Simulation summary

YTeO3(NO3) in Cmce, holes by r²SCAN with spin–orbit coupling → thermopower at 600 K for a doping level of 1e+18 cm⁻³ 732 μV K⁻¹, thermopower at 600 K for a doping level of 1e+19 cm⁻³ 534 μV K⁻¹, thermopower at 600 K for a doping level of 1e+20 cm⁻³ 337 μV K⁻¹, thermopower at 600 K for a doping level of 1e+21 cm⁻³ 149 μV K⁻¹
Cd5SeS4 in R3m, n-type conduction by HSE06 with spin–orbit coupling → thermopower at 600 K for a doping level of 1e+18 cm⁻³ -351 μV K⁻¹, thermopower at 600 K for a doping level of 1e+19 cm⁻³ -168 μV K⁻¹, thermopower at 600 K for a doping level of 1e+20 cm⁻³ -53 μV K⁻¹
Ba2SrF6 in Immm, hole carriers by r²SCAN with spin–orbit coupling (remark: The holes are so heavy that they may hop rather than move in bands, which the calculation assumes) → thermopower at 600 K for a doping level of 1e+18 cm⁻³ 875 μV K⁻¹, thermopower at 600 K for a doping level of 1e+19 cm⁻³ 677 μV K⁻¹, thermopower at 600 K for a doping level of 1e+20 cm⁻³ 479 μV K⁻¹, thermopower at 600 K for a doping level of 1e+21 cm⁻³ 281 μV K⁻¹
CaZrN2 in R-3m, hole carriers by HSE06 with spin–orbit coupling → thermopower at 600 K for a doping level of 1e+18 cm⁻³ 565 μV K⁻¹, thermopower at 600 K for a doping level of 1e+19 cm⁻³ 368 μV K⁻¹, thermopower at 600 K for a doping level of 1e+20 cm⁻³ 185 μV K⁻¹, thermopower at 600 K for a doping level of 1e+21 cm⁻³ 73 μV K⁻¹
Zr(PO4)F in C2/c, hole carriers by HSE06 with spin–orbit coupling (remark: The holes are so heavy that they may hop rather than move in bands, which the calculation assumes) → thermopower at 600 K for a doping level of 1e+18 cm⁻³ 836 μV K⁻¹, thermopower at 600 K for a doping level of 1e+19 cm⁻³ 638 μV K⁻¹, thermopower at 600 K for a doping level of 1e+20 cm⁻³ 439 μV K⁻¹, thermopower at 600 K for a doping level of 1e+21 cm⁻³ 241 μV K⁻¹
BiTeSe3 in P2_1/m, hole carriers by r²SCAN with spin–orbit coupling (remark: The undoped crystal's own electrons and holes change the coefficient by 10 μV/K or more up to 10²¹ per cm³ at 300 K, up to 10²¹ at 600 K and up to 10²¹ at 900 K, and the second set's often at heavier doping and lower temperature too. Those values, of which some even have their sign reversed, hang on the overlap, and on giving electrons and holes the same relaxation time. r2SCAN can close a real gap. HSE06 gives these bands no gap) → thermopower at 600 K for a doping level of 1e+18 cm⁻³ -2 μV K⁻¹, thermopower at 600 K for a doping level of 1e+19 cm⁻³ -2 μV K⁻¹, thermopower at 600 K for a doping level of 1e+20 cm⁻³ -1 μV K⁻¹, thermopower at 600 K for a doping level of 1e+21 cm⁻³ -1 μV K⁻¹
Zn2InPN4 in Pmn2_1, n-type conduction by r²SCAN with spin–orbit coupling → thermopower at 600 K for a doping level of 1e+18 cm⁻³ -415 μV K⁻¹, thermopower at 600 K for a doping level of 1e+19 cm⁻³ -224 μV K⁻¹, thermopower at 600 K for a doping level of 1e+20 cm⁻³ -78 μV K⁻¹
Bi3O3S in R-3, n-type conduction by r²SCAN with spin–orbit coupling (remark: The undoped crystal's own electrons and holes change the coefficient by 10 μV/K or more up to 10²¹ per cm³ at 300 K, up to 10²¹ at 600 K and up to 10²¹ at 900 K, and the second set's often at heavier doping and lower temperature too. Those values, of which some even have their sign reversed, hang on the overlap, and on giving electrons and holes the same relaxation time. r2SCAN can close a real gap. HSE06 gives these bands no gap) → thermopower at 600 K for a doping level of 1e+18 cm⁻³ 4 μV K⁻¹, thermopower at 600 K for a doping level of 1e+19 cm⁻³ 4 μV K⁻¹, thermopower at 600 K for a doping level of 1e+20 cm⁻³ 3 μV K⁻¹, thermopower at 600 K for a doping level of 1e+21 cm⁻³ -7 μV K⁻¹